## gaseous WCl3Br2, name: dibromotrichlorotungsten
CCSD(T)//ωB97X-D3(BJ) results
remark: not checked against measurements
ionization energy without geometry relaxation: 8.48 eV
adiabatic ionization potential: 8.44 eV
vertical electron affinity: 3.16 eV
EA_adiab: 3.56 eV
vertical photodetachment energy of the anion: 3.66 eV

## gaseous Pt(OH)(acac), name: (acetylacetonato)(hydroxo)platinum
B2GP-PLYP-D3(BJ)//ωB97X-D3(BJ) results
remark: not checked against measurements
ionization energy without geometry relaxation: 8.29 eV
adiabatic ionization potential: 7.79 eV
vertical electron affinity: 1.10 eV
EA_adiab: 1.61 eV

## gaseous SnMe2(CF3), name: dimethyl(trifluoromethyl)tin
CCSD(T)//ωB97X-D3(BJ) results
remark: not checked against measurements
ionization energy without geometry relaxation: 8.13 eV
adiabatic ionization potential: 7.19 eV
vertical electron affinity: 1.71 eV
EA_adiab: 2.42 eV
vertical photodetachment energy of the anion: 2.88 eV

## gaseous CrCp(CO)(NO), name: carbonyl(cyclopentadienyl)(nitrosyl)chromium
PBE0-D3(BJ)//ωB97X-D3(BJ) results
remark: not checked against measurements
ionization energy without geometry relaxation: 7.33 eV
vertical electron affinity: 0.79 eV
EA_adiab: 1.12 eV
vertical photodetachment energy of the anion: 1.33 eV

## gaseous TaO(OH)(OtBu)2, name: bis(tert-butoxo)(hydroxo)oxotantalum
PBE0-D3(BJ)//ωB97X-D3(BJ) results
remark: not checked against measurements
ionization energy without geometry relaxation: 9.49 eV
adiabatic ionization potential: 9.03 eV

## gaseous Fe(C4H6)(CO), name: (butadiene)(carbonyl)iron
CCSD(T)//ωB97X-D3(BJ) results
remark: not checked against measurements
ionization energy without geometry relaxation: 7.19 eV
adiabatic ionization potential: 6.76 eV
vertical electron affinity: 0.48 eV

## gaseous MgCp(OSiMe3), name: (cyclopentadienyl)(trimethylsiloxo)magnesium
r²SCAN-D4//ωB97X-D3(BJ) results
remark: not checked against measurements; this method's vertical and adiabatic electronic energies are in an impossible order, so at least one is poor
ionization energy without geometry relaxation: 8.22 eV
first adiabatic ionization energy (cation relaxes to a rearranged structure): 8.39 eV

## gaseous CHF2CF2CHF2, name: 1,1,2,2,3,3-hexafluoropropane
CCSD(T)//ωB97X-D3(BJ) results
ionization energy without geometry relaxation: 12.92 eV
adiabatic ionization potential: 11.73 eV

## gaseous SiPhF2, name: difluoro(phenyl)silicon
CCSD(T)//ωB97X-D3(BJ) results
remark: not checked against measurements
ionization energy without geometry relaxation: 8.37 eV
adiabatic ionization potential: 7.08 eV
vertical electron affinity: 1.22 eV
EA_adiab: 1.91 eV
vertical photodetachment energy of the anion: 2.63 eV

## gaseous ZrH(iPr)3, name: hydridotriisopropylzirconium
B2GP-PLYP-D3(BJ)//ωB97X-D3(BJ) results
remark: not checked against measurements
ionization energy without geometry relaxation: 7.77 eV
first adiabatic ionization energy (cation relaxes to a rearranged structure): 6.90 eV
adiabatic electron affinity (rearranged anion): 0.09 eV
vertical detachment energy of the rearranged anion: 0.37 eV

## gaseous Se(OH)(OtBu), name: (tert-butoxo)(hydroxo)selenium
B2GP-PLYP-D3(BJ)//ωB97X-D3(BJ) results
remark: not checked against measurements
ionization energy without geometry relaxation: 8.48 eV
adiabatic ionization potential: 8.01 eV
EA_adiab: 0.76 eV
vertical photodetachment energy of the anion: 2.88 eV

## gaseous La(NCO)3, name: tris(isocyanato)lanthanum
B2GP-PLYP-D3(BJ)//ωB97X-D3(BJ) results
remark: not checked against measurements
ionization energy without geometry relaxation: 10.72 eV
adiabatic ionization potential: 9.71 eV
vertical electron affinity: 1.52 eV
EA_adiab: 1.64 eV
vertical photodetachment energy of the anion: 1.86 eV

## gaseous Hf(OMe)4(py), name: tetramethoxo(pyridine)hafnium
B2GP-PLYP-D3(BJ)//ωB97X-D3(BJ) results
remark: not checked against measurements
ionization energy without geometry relaxation: 8.93 eV
adiabatic ionization potential: 7.94 eV
EA_adiab: 0.37 eV
vertical photodetachment energy of the anion: 0.88 eV

## gaseous Nb(SiH3)Cl4, name: tetrachloro(silyl)niobium
CCSD(T)//ωB97X-D3(BJ) results
remark: not checked against measurements
ionization energy without geometry relaxation: 9.46 eV
first adiabatic ionization energy (cation relaxes to a rearranged structure): 7.57 eV
vertical electron affinity: 2.33 eV
EA_adiab: 2.82 eV
vertical photodetachment energy of the anion: 3.20 eV

## gaseous Cu(acac)(C2Me2), name: (acetylacetonato)(2-butyne)copper
B2GP-PLYP-D3(BJ)//ωB97X-D3(BJ) results
remark: not checked against measurements
ionization energy without geometry relaxation: 8.02 eV

## gaseous CrCp(NH2), name: amido(cyclopentadienyl)chromium
PBE0-D3(BJ)//ωB97X-D3(BJ) results
remark: not checked against measurements
ionization energy without geometry relaxation: 6.83 eV
adiabatic ionization potential: 6.52 eV
EA_adiab: 0.30 eV
vertical photodetachment energy of the anion: 1.12 eV

## gaseous SeMe(NiPr2), name: (diisopropylamido)(methyl)selenium
r²SCAN-D4//ωB97X-D3(BJ) results
remark: not checked against measurements
ionization energy without geometry relaxation: 7.54 eV
adiabatic electron affinity EA_ad (anion fragments into a weakly bound complex): 0.41 eV
anion vertical detachment energy (anion consists of loosely bound fragments): 2.08 eV

## gaseous NiClBr, name: bromochloronickel
r²SCAN-D4//ωB97X-D3(BJ) results
remark: not checked against measurements; this method's vertical and adiabatic electronic energies are in an impossible order, so at least one is poor
ionization energy without geometry relaxation: 10.40 eV

## gaseous TiCl3(dmae), name: trichloro(2-dimethylaminoethoxo)titanium
B2GP-PLYP-D3(BJ)//ωB97X-D3(BJ) results
remark: not checked against measurements
ionization energy without geometry relaxation: 10.12 eV
first adiabatic ionization energy (cation relaxes to a rearranged structure): 8.24 eV
vertical electron affinity: 1.33 eV
EA_adiab: 1.91 eV
vertical photodetachment energy of the anion: 2.32 eV

## gaseous MgCl(NEtMe), name: chloro(ethylmethylamido)magnesium
r²SCAN-D4//ωB97X-D3(BJ) results
remark: not checked against measurements
ionization energy without geometry relaxation: 7.52 eV
adiabatic ionization potential: 7.26 eV
EA_adiab: 0.78 eV
vertical photodetachment energy of the anion: 1.61 eV

## gaseous SbMe2(OSiMe3), name: dimethyl(trimethylsiloxo)antimony
CCSD(T)//ωB97X-D3(BJ) results
remark: not checked against measurements
ionization energy without geometry relaxation: 8.55 eV
adiabatic ionization potential: 8.05 eV

## gaseous GaMe2(hmds), name: (bis(trimethylsilyl)amido)dimethylgallium
B2GP-PLYP-D3(BJ)//ωB97X-D3(BJ) results
ionization energy without geometry relaxation: 8.32 eV

## gaseous Sn(NMe2)2, name: bis(dimethylamido)tin
CCSD(T)//ωB97X-D3(BJ) results
remark: not checked against measurements
ionization energy without geometry relaxation: 7.50 eV
adiabatic ionization potential: 7.18 eV
vertical electron affinity: 0.09 eV
EA_adiab: 0.45 eV
vertical photodetachment energy of the anion: 0.73 eV

## gaseous Zr(vinyl)(NMe2)3, name: tris(dimethylamido)(vinyl)zirconium
ωB97M-V//ωB97X-D3(BJ) results
remark: not checked against measurements
ionization energy without geometry relaxation: 7.89 eV
first adiabatic ionization energy (cation relaxes to a rearranged structure): 6.96 eV